Within GGA-PBEsol, GaAlN2 (Pm) is found to have a closest interatomic contact involving gallium of 2.077 Å.